Computed values

Formula & Symmetry & Method & Result \\
\hline
K4CO5 & No. 8 & DFT (r2SCAN) & mass density 2.20 g/cm^3; energy relative to the most stable decomposition products 37 meV/atom; cohesive energy (E_coh) 4.11 eV/atom \\
NbPa3S4 & No. 166 & DFT (r2SCAN) & mass density 9.63 g/cm^3; energy relative to the most stable decomposition products 122 meV/atom; cohesive energy (E_coh) 6.16 eV/atom; N(E_F) 1.31 per eV per atom \\